Computed values

The reaction C=C + HCl → C(Cl)-CH of one molecule with one C=C bond in amorphous carbon hydrogenated to 36 at.% H (model composition C96H54) (at one 1.36 Å bond picked as typical, with the attacked C bonded to 3 C, and the double bond's other C to 3 C at angles of 117° and 117° to the bond, with the molecule beside it, before it reacts) was studied in r²SCAN+rVV10 (remark: the glass is a bond-switching model; the molecule is no longer intact at the start), where its distance from the attacked C to the double bond's other C equals 1.44 Å, its distance from the attacked C to the molecule's Cl equals 3.85 Å, its distance from the molecule's Cl to the transferred H equals 1.81 Å and its distance from the double bond's other C to the transferred H equals 1.18 Å.